First-principles data

## ilmenite-type VCuO3 (R-3, rhombohedral), vanadium-site Ag, 1/8 substitution
r²SCAN+rVV10 results
remark: doubtful: the moment doesn't fit the electron count, so bands are partly filled on this k-mesh
net spin moment of the cell: 0.729 μB
largest spin moment on one atom: 0.484 μB

## K2H6SnO6 (R-3, rhombohedral), neutral H-site vacancy, 60-atom supercell
DFT (PBEsol) results
remark: doubtful: the cell isn't fully relaxed
net spin moment of the cell: 1 μB
largest spin moment on one atom: 0.622 μB

## InGa3Al2N6 (P3m1), neutral N vacancy (site 4 of 6), 36-atom cell
r2SCAN meta-GGA results
remark: doubtful
net spin moment of the cell: 0.125 μB
largest spin moment on one atom: 0.017 μB

## Al7P3As4 (R3m, rhombohedral), neutral antisite Al on the As sublattice (site 2 of 4), 56-atom supercell
CAM-B3LYP results
remark: doubtful
net spin moment of the cell: 0.500 μB
largest spin moment on one atom: 0.064 μB

## Sr3SiO5 (P4/ncc, tetragonal), Si-site In, 1/4 substitution
TASK results
net spin moment of the cell: 0.999 μB
largest spin moment on one atom: 0.219 μB

## V2Te9 (C2/c), neutral F interstitial, 44-atom cell
rVV10 results
remark: doubtful: the run may have ended in a false, metastable or unconverged electronic or spin state
net spin moment of the cell: 3.006 μB

## SiSe2 (P2_1/c, monoclinic), Si-site Re (site 2 of 2), 1/8 substitution
r²SCAN+rVV10 results
net spin moment of the cell: 1 μB
largest spin moment on one atom: 0.709 μB

## Ag3CoC6N6 (P-31m, trigonal), neutral Ag-site vacancy, 32-atom supercell
DFT (PBEsol) results
net spin moment of the cell: 0.997 μB
largest spin moment on one atom: 0.220 μB

## Ga2Na2GeS6 (Fdd2, orthorhombic), neutral Na interstitial, 44-atom supercell
DFT (PBEsol) results
net spin moment of the cell: 1 μB
largest spin moment on one atom: 0.187 μB

## β-Ga2Se3 (Cc), Cd substituting for Ga (site 2 of 2), 1 in 20
OFR2 results
remark: doubtful: the moment doesn't fit the electron count, so bands are partly filled on this k-mesh
net spin moment of the cell: 0.757 μB
largest spin moment on one atom: 0.205 μB

## Sn2F3Cl (P2_13, cubic), Cl-site S, 1/4 substitution
DFT-LDA results
remark: doubtful
net spin moment of the cell: 0.192 μB
largest spin moment on one atom: 0.057 μB

## PbGeI4 (C2/m), Al substituting for Pb, 25% Al
BEEF-vdW results
net spin moment of the cell: 0.998 μB
largest spin moment on one atom: 0.231 μB